Simulation summary

When a regular Si atom (as a self-trapping site) near the interface of SiO2 on the polar faces of 4H-SiC (1.4 Å into the amorphous SiO2 from interface 1, the Si face, (0001), of 4H-SiC against SiO2, at a site bonded to 4 O) is calculated with HSE (remark: one site in one model; shallow levels aren't counted), the stable charge state across the 4H-SiC band gap is 0.00 e.